Calculated properties

With SevenNet-0 (machine-learned potential), we obtain for VFeMnGeN in No. 69 (remark: doubtful) an energy of mixing ΔE_mix (reference states: Fe₂MnGeN and V₂MnGeN, both in space group I4/mcm) of -2.157 meV per atom.